Calculated properties

Task: estimate the DFT-PBEsol result for a 2D sheet of BiSb₅Se₉ (uniaxial ΔL/L_0 = +1.6% along the in-plane direction orthogonal to a shortest lattice vector).
Answer: EA 5.05 eV

Task: estimate the DFT-PBE result for a 2D sheet of Sb₂O₃.
Answer: EA 2.15 eV